First-principles data

We ran optB88-vdW//r2SCAN+rVV10 on the reaction O-[C2H6ClSi]* + HfCl4 → O-HfCl3* + [C2H6ClSi]Cl at a full inhibitor layer of dichlorodimethylsilane (bound by SiMe2Cl2 + H* → SiC2H6Cl* + HCl; 2.8 per nm²), less one molecule per cell, on amorphous SiO₂ surface with an OH density of 4.1 nm⁻² (in-plane cell area 1.45 nm²) (remark: not checked against measurements; one patch of a glass that a learned potential made; the slab has a lower form) and found that its apparent activation energy relative to the separated reactants is 1.13 eV, its activation energy from the adsorbed state is 2.10 eV, its ΔE_r for forming the adsorbed products from the non-interacting reactants is -0.09 eV and its overall energy change of reaction from isolated reactants to isolated products is -0.04 eV.

When the reaction Ru(EtCp)2 → C14H17Ru* + H* (by C-H scission; Ru(EtCp)2 = bis(ethylcyclopentadienyl)ruthenium) at a full inhibitor layer of C6H6 (bound by C6H6 → C6H6*; 2.5 per nm²) on clean ruthenium (0001) surface (in-plane cell area 1.57 nm²) is calculated with rev-vdW-DF2//r2SCAN+rVV10 (remark: not checked against measurements; includes a rearrangement of the surface; the inhibitors move aside, over an unknown barrier), the apparent activation energy relative to the separated reactants is 1.16 eV, the activation energy from the adsorbed state is 1.85 eV, the transition-state destabilization by the inhibitor (positive if raised), inhibited minus uninhibited surface at their respective best sites is 2.99 eV and the ΔE_r for forming the adsorbed products from the non-interacting reactants is 0.46 eV.

When the reaction [C2H3O2]* + Mo(MeCp)(CO)2(NO) → [C2H3O2]Mo(MeCp)(CO)(NO)* + CO (Mo(MeCp)(CO)2(NO) = dicarbonyl(methylcyclopentadienyl)(nitrosyl)molybdenum) at a full inhibitor layer of acetic acid (bound by AcOH + NH2* → C2H3O2* + NH3; 4.3 per nm²) on a-Si₃N₄ with 4.3 NH₂/nm² and 4.3 NH/nm² (in-plane cell area 1.16 nm²) is calculated with optB88-vdW//r2SCAN+rVV10 (remark: not checked against measurements; an unconfirmed saddle; its edge-sharing tetrahedra may be unusually reactive; one patch of a glass that a learned potential made; the slab has a lower form), the apparent activation energy relative to the separated reactants is 0.86 eV and the activation energy from the adsorbed state is 1.93 eV.